crystal & symmetry & functional & bulk modulus [GPa] \\
\hline
NbSe & P-43m & r2SCAN & 82 \\
Mg2Pd4InSn & R-3m & r2SCAN & 124 \\
tetragonal Ag$_{2}$HgSnS$_{4}$ & I-4, #82 & r²SCAN+rVV10 & 60 \\
monoclinic Ir$_{3}$PtGaGe$_{3}$ & Pm, #6 & r2SCAN & 163 \\